Calculated properties

With r2SCAN, we obtain for Ca4N4Se [Pnma, no. 62] an average volume per atom of 17.3 Å³ per atom.
Calculations on MgAu2Al [P6_3/mmc, no. 194] with r2SCAN yield a main component V_zz of the EFG tensor at Mg of -0.54 ×10²¹ V/m², a η_Q(Mg) of 0.00, a Mg quadrupolar coupling constant C_Q (absolute value) of 2.62 MHz, a highest pure quadrupole resonance frequency of magnesium of 0.785 MHz, a main component V_zz of the EFG tensor at Al of 4.57 ×10²¹ V/m² and a η_Q(Al) of 0.00.
Calculations on Y3SbS [Cmcm, no. 63] with r2SCAN+rVV10 yield a number of electrons in occupied 4d states per Y atom of 2.2, an occupied Y 4d band center relative to the Fermi level of -2.30 eV, a number of electrons in occupied 5s states per Sb atom of 1.5, an occupied Sb 5s band center relative to the Fermi level of -9.89 eV, a number of electrons in occupied 5p states per Sb atom of 3.8 and an occupied Sb 5p band center relative to the Fermi level of -3.09 eV.
With r2SCAN+rVV10, we obtain for CH9Cl2N5 [P2_1/c, no. 14] a main component V_zz of the EFG tensor at C of 2.49 ×10²¹ V/m² and a η_Q(C) of 0.31.
Calculations on Sm2Mo4O15 [P-1] with r2SCAN yield a C24 of 2.1 GPa, a C25 of -0.3 GPa, a C26 of -8.0 GPa, a C34 of 1.8 GPa, a C35 of -3.1 GPa and a C36 of -1.2 GPa.
Calculations on pyrite-type NiS2 [Pa-3] with r2SCAN yield a bulk/shear modulus ratio of 1.34, a longitudinal acoustic velocity of 6.51 km s⁻¹, a shear-wave speed c_s of 3.98 km s⁻¹, an average speed of sound of 4.40 km s⁻¹, a Debye temperature of 526 K and a minimum lattice contribution to the thermal conductivity of 1.3 W m⁻¹ K⁻¹.
With r2SCAN, we obtain for ZrCo3Al2 [P4/mmm, no. 123] a bare conduction-electron plasma energy E_p of 3.54 eV, a lowest plasmon energy of 18.66 eV, a solar energy absorption of an opaque layer of 47 %, a visible light transmittance of a 10 nm film of 24 % and a mean interband ε″ (800–2500 nm) of 28.
With r2SCAN, we obtain for CuInO3 [R3m, no. 160] an imaginary part of the interband dielectric function at 0.5 eV of 5.7, an imaginary part of the interband dielectric function at 0.75 eV of 3.8, an imaginary part of the interband dielectric function at 1 eV of 3.0, an imaginary part of the interband dielectric function at 1.25 eV of 9.6, an imaginary part of the interband dielectric function at 1.5 eV of 10 and an imaginary part of the interband dielectric function at 2 eV of 4.2.
Calculations on UCoSiC [P4/nmm, no. 129] with r2SCAN yield an enthalpy of formation of -0.46 eV atom⁻¹.
With r2SCAN, we obtain for Ni3Pd [I4/mmm, no. 139] an average volume per atom of 11.7 Å³ per atom.
With r2SCAN, we obtain for Y2Ni2Si [Immm] an average volume per atom of 17.8 Å³ per atom.
Calculations on NiIr [R-3m] with r2SCAN yield a calculated band gap of 0.00 eV.
Calculations on La4PtPTe2 [P2/m, no. 10] with r2SCAN+rVV10 yield a number of electrons in occupied 5d states per La atom of 2.1, a number of electrons in occupied 4f states per La atom of 0.2, an occupied La 4f band center relative to the Fermi level of -2.43 eV, a number of electrons in occupied 5d states per Pt atom of 8.9, an occupied Pt 5d band center relative to the Fermi level of -3.57 eV and a number of electrons in occupied 3p states per P atom of 3.8.
Calculations on SrLaNi10 [Pmmm, no. 47] with r2SCAN yield a La quadrupolar coupling constant C_Q (absolute value) of 32.5 MHz and a highest pure quadrupole resonance frequency of lanthanum of 6.96 MHz.
With r2SCAN+rVV10, we obtain for TlCdPS4 [P2_1/m, no. 11] a valence-band separation E_v1 − E_v2 of 0.11 eV.
With r2SCAN+rVV10, we obtain for Y6MnTe2 [P-62m, no. 189] a number of electrons in occupied 5p states per Te atom of 4.4 and an occupied Te 5p band center relative to the Fermi level of -4.50 eV.
Calculations on Li3PmSm2Te6 [C2/m] with r2SCAN+rVV10 yield an effective hole mass along the ab-plane normal of 0.24 m_0, a m_h* along b of 1.4 m_0 and a hole effective mass along the a axis of 1.4 m_0.
Calculations on Mg6Rh5Ga [Immm, no. 71] with r2SCAN yield a number of electrons in occupied 4d states per Rh atom of 8.9, an occupied Rh 4d band center relative to the Fermi level of -1.98 eV, a number of electrons in occupied 4s states per Ga atom of 1.5, an occupied Ga 4s band center relative to the Fermi level of -6.84 eV, a number of electrons in occupied 4p states per Ga atom of 2.9 and an occupied Ga 4p band center relative to the Fermi level of -3.10 eV.
With r2SCAN, we obtain for FeCoRhGa [F-43m] a L* value of 82, an a* (CIELAB colour) of -1, a yellowness (b*) of 6 and a C* value in CIELAB color space of 6.
With r2SCAN+rVV10, we obtain for Rb2LiGdCl6 [Fm-3m, no. 225] an average volume per atom of 27.3 Å³ per atom.
Calculations on KScGeS4 [P2_1/m, no. 11] with r2SCAN+rVV10 yield a number of electrons in occupied 3p states per S atom of 4.7 and a S 3p-band center vs. VBM (occupied states) of -2.26 eV.
With r2SCAN, we obtain for ScPtCu4 [F-43m, no. 216] a mean net atomic charge of Sc from Bader analysis of 1.66 e, a mean net atomic charge of Pt from Bader analysis of -1.07 e and a mean net atomic charge of Cu from Bader analysis of -0.15 e.
Calculations on SrPtZnGa2 [I-4m2, no. 119] with r2SCAN yield a L* value of 80, an a* (CIELAB colour) of 5, a yellowness (b*) of 12 and a C* value in CIELAB color space of 13.
With r2SCAN, we obtain for Sc6Bi3As2Te [C2/m, no. 12] a number of electrons in occupied 4s states per As atom of 1.6, an occupied As 4s band center relative to the Fermi level of -11.28 eV, a number of electrons in occupied 4p states per As atom of 4.1, an occupied As 4p band center relative to the Fermi level of -3.24 eV, a number of electrons in occupied 5s states per Te atom of 1.7 and an occupied Te 5s band center relative to the Fermi level of -12.67 eV.